Simulation summary

## Hf2Cr3Mn (space group R-3m), +2.4% uniaxial strain along [11-20]
AM05 results
density of states within about 0.2 eV of the Fermi level: 0.706 states/eV per atom
energy relative to the unstrained cell: 5.029 meV/atom
uniaxial stress, positive in tension: 4.860 GPa

## zirconium nitride Zr3N2 (space group R-3m), at 3 GPa
LDA results
remark: doubtful: the average over energy may be far from the value at the Fermi level itself, and can even change the other way
density of states within about 0.2 eV of the Fermi level: 0.523 states/eV per atom